We ran SevenNet-0 (machine-learned potential) on Al6N4PAs [P3m1] (remark: doubtful: it relaxed to a cell whose proportions differ from the given one's by over 8%; without LO-TO splitting) and found that its highest zone-center phonon frequency is 711 cm⁻¹.

We ran PET-OMat-S (machine-learned potential) on the Ir-Au compound Ir3Au [R-3m] (remark: without LO-TO splitting) and found that its highest zone-center phonon frequency is 194 cm⁻¹.

Measurements on unstrained MgTe (phase not stated) find a zone-centre TO phonon of 235 cm⁻¹ (300 K, Raman spectroscopy). We ran PBEsol on B3 MgTe (+0.5% (110) biaxial strain) (remark: without LO-TO splitting) and found that its highest zone-center phonon frequency is 237 cm⁻¹.

When the silver aluminum gallium selenide Ag2AlGaSe4 [I-4] is calculated with PET-OMAD-S (machine-learned potential) (remark: without LO-TO splitting), the highest zone-center phonon frequency is 338 cm⁻¹.